Computed values

crystal & case & theory & remark & ⁶⁹Ga isotropic hyperfine coupling [MHz] & ⁶⁹Ga anisotropic hyperfine parameter b (A∥ = a + 2b) [MHz] \\
\hline
GaN & Ga-site Mn adjacent to N-site S, charge +1, spin 2, about Cs symmetry, nucleus: Ga with 4 N at 1.94 to 1.98 Å, 3.13 Å from the atom with the most spin, mean of 2 alike & r2SCAN on HSE06 geometries & the isotropic part lacks core polarization; in a test radical the isotropic part was over 25% off the all-electron value & 13.5 & 0.62 \\